Task: estimate the HSE06-D3(BJ)//r²SCAN+rVV10 result for the etch step (*Si)2SiCl2 + F2(g) → (*Si)SiCl2F + *SiF (F2 breaking the Si-Si back bond; once the site has reacted with 1 Cl2) on Si(111) with every top Si atom bearing a single Cl (1.15 nm² cell) (remark: not checked against measurements; an adsorbed atom starts beneath the surface; includes the strain of a crowded layer).
Answer: adsorption energy before reaction (negative if bound) -0.02 eV and reaction energy (from the separated reactants to the product, at the best site found) -7.37 eV

Q: What does HSE06-D3(BJ)//r²SCAN+rVV10 give for the reaction O-H* + SiMe(OMe)3 → O-SiMe(OMe)2* + MeOH (first ligand exchange) on amorphous SiO$_{2}$ with a surface OH density of 4.1 nm⁻² (1.45 nm² cell) (remark: not checked against measurements; one patch of a glass that a learned potential made)?
A: The adsorption energy before reaction (negative if bound) is -1.32 eV, the reaction energy (from the separated reactants to the separated products) is -0.90 eV, the reaction energy (from the separated reactants to the separated products, at the best site found) is -1.01 eV, the reaction energy (from the separated reactants to the adsorbed products, before desorption) is -1.27 eV and the desorption energy of the gaseous product is 0.36 eV.

Q: What does RPBE//r²SCAN+rVV10 give for the reaction AsH3(g) → AsH2* + H* (dissociative adsorption) at the two atoms of one dimer (bare Si and bare Si) on clean Si(001)-(2×1) with one Ge atom in the nearest equivalent top-layer site not bonded to the reaction site (2.36 nm² cell) (remark: not checked against measurements)?
A: The adsorption energy before reaction (negative if bound) is -0.39 eV and the reaction energy (from the separated reactants to the product) is -1.84 eV.